DFT (PBEsol) run on (101) surface of α-cristobalite SiO2 with 4.9 Q³ silanols/nm², band of the Hf-N stretch of N bonded to two C and Hf (mixed with the skeletal bend at N bonded to two C and Hf; rock of CH3 bonded to N; 2 modes per cell) at the reacting site after the step Ge-O-H* + Hf(NMe2)4 → Ge-O-Hf(NMe2)3* + HNMe2 (earlier: GeCl4 binds at O-H and loses Cl as HCl, then H2O replaces the grafted group's Cl with OH, releasing HCl (three times)), 1.6 nm² cell (remark: not checked against measurements; the product may have lower forms; rough, from few k-points) finished: sum of the two in-plane components of the infrared intensity per cell = 96 km/mol
r2SCAN+rVV10 run on clean Mo(110), band of the W-F stretch of F bonded to W (one mode per cell) at the reacting site before the step WF5* → WF4* + F* (earlier: WF6 dissociates at its bond to F), 1.1 nm² cell (remark: not checked against measurements) finished: out-of-plane IR intensity per cell = 110 km/mol
DFT (PBEsol) run on zinc-blende ZnS(110), with one H2S for each top Zn, a third of them split into SH and H, band of the less bonded S-H stretch of hydrogen-bonded SH2 bonded to Zn (one mode per cell) at the reacting site before the step S-H* + SiMe3(NMe2) → S-SiMe3* + HNMe2, 1.2 nm² cell (remark: not checked against measurements) finished: out-of-plane IR intensity per cell = 6.4 km/mol
DFT (PBEsol) run on pristine Si(100) in the p(2×2) asymmetric-dimer structure, band of the Hf-N stretch of N bonded to two C and Hf (mixed with the rock of CH3 bonded to C; 2 modes per cell) at the reacting site after the step Hf(NEtMe)4 → Hf(NEtMe)3* + NEtMe*, 1.2 nm² cell (remark: not checked against measurements; the product may have lower forms; rough, from few k-points) finished: sum of the two in-plane components of the infrared intensity per cell = 74 km/mol
DFT (PBEsol) run on bare Ru(0001), band of the antisymmetric Si-C stretch of CH3 bonded to Ru and Si (one mode per cell) at the reacting site before the step SiMe3* → SiMe2* + Me* (earlier: SiMe3(NMe2) dissociates at its bond to NMe2), 1.0 nm² cell (remark: not checked against measurements) finished: out-of-plane IR intensity per cell = 0.0 km/mol
r2SCAN+rVV10 run on clean Au(111), band of the rock of CH3 bonded to Si (mixed with the antisymmetric Si-C stretch of CH3 bonded to Si; the 3rd highest in wavenumber of 3 such; 2 modes per cell) at the reacting site after the step SiMe3(NMe2) → SiMe3* + NMe2*, 1.2 nm² cell (remark: not checked against measurements; the real surface's full reconstruction is left out; the product may have lower forms) finished: out-of-plane IR intensity per cell = 0.0 km/mol
DFT (PBEsol) run on amorphous Si3N4 with 4.3 NH2/nm² and 4.3 NH/nm², band of the symmetric N-H stretch of NH2 bonded to Si (2 modes per cell) at the reacting site before the step N-H* + SiMe3(NMe2) → N-SiMe3* + HNMe2, 1.2 nm² cell (remark: not checked against measurements; one small patch, and a learned potential made the glass) finished: out-of-plane IR intensity per cell = 5.6 km/mol
r2SCAN+rVV10 run on hydroxylated α-Al2O3(0001) surface with 15.3 bridging OH groups per nm², band of the rock of CH3 bonded to Si (mixed with the antisymmetric Si-C stretch of CH3 bonded to Si; Al-O stretch of OH bonded to two Al; the 3rd highest in wavenumber of 3 such; 2 modes per cell) at the reacting site after the step O-H* + SiMe3(NMe2) → O-SiMe3* + HNMe2, 1.4 nm² cell (remark: not checked against measurements; the product may have lower forms) finished: out-of-plane IR intensity per cell = 10 km/mol
DFT (PBEsol) run on bare β-Ga2O3(010), band of the Ga-O stretch of O bonded to Ga and Mo (one mode per cell) at the reacting site after the step MoO2Cl2 → MoO2Cl* + Cl*, 1.4 nm² cell (remark: not checked against measurements; other bonds also changed, which the equation doesn't show; the product may have lower forms) finished: out-of-plane IR intensity per cell = 4.4 km/mol
r2SCAN+rVV10 run on amorphous InGaZnO4 with 6.9 OH per nm², band of the rock of CH2 bonded to C and N (mixed with the rock of CH3 bonded to C; the higher in wavenumber of 2 such; one mode per cell) at the reacting site before the step O-H* + O-SiH2(NEt2)* → (O)2SiH2* + HNEt2 (earlier: SiH2(NEt2)2 binds at O-H and loses NEt2 as HNEt2), 1.2 nm² cell (remark: not checked against measurements; one small patch, and a learned potential made the glass) finished: out-of-plane IR intensity per cell = 2.7 km/mol
DFT (PBEsol) run on OH-covered monoclinic HfO2(-111) (2.3 terminal OH nm⁻², 2.3 bridging OH nm⁻²), band of the Ru-C stretch of CH bonded to two C and Ru (mixed with the antisymmetric Hf-O stretch of O bonded to three Hf and Ru; symmetric Hf-O stretch of O bonded to two Hf and Ru; one mode per cell) at the reacting site after the step O-H* + RuCp2 → O-Ru(C5H5)* + CpH, 1.3 nm² cell (remark: not checked against measurements; the product may have lower forms; less sure, as it couples to atoms that were held; rough, from few k-points) finished: sum of the two in-plane components of the infrared intensity per cell = 130 km/mol
rev-vdW-DF2 run on Si0.5Ge0.5(100) with OH on the Si atom and H on the Ge atom of every dimer, alternating sides along the row, band of the symmetric Si-C stretch of CH3 bonded to Si (mixed with the symmetric Si-O stretch of O bonded to two Si; the lower in wavenumber of 2 such; one mode per cell) at the reacting site after the step O-H* + SiMe3(NMe2) → O-SiMe3* + HNMe2, 1.2 nm² cell (remark: not checked against measurements; one random arrangement of the alloy; the product may have lower forms) finished: out-of-plane IR intensity per cell = 0.3 km/mol